Computed values

With r²SCAN+rVV10, we obtain for an NbOI2-type monolayer of NbOI2 (at +4% strain along the metal-oxygen chain axis with the other axis held, in a form with no polar shift, on the polar form's lattice) (remark: not checked against measurements) a relative energy vs. the polar state of 350.05 meV per 8-atom cell.